Calculated properties

Fe6AlGaSi4 in I4/mmm (+3% uniaxial strain along [001]) was studied in HSE06, where its DOS within ~0.4 eV of EF equals 0.190 states/eV per atom, its E_strain equals 11.37 meV/atom and its uniaxial stress (+ tensile, − compressive) equals 11.28 GPa. orthorhombic GaIn4As4N in Imm2 was studied in PBEsol, where its DOS within ~0.4 eV of EF equals 0.090 states/eV per atom and its highest phonon frequency at q = 0 for the cell used in the calculation equals 479.8 cm^-1.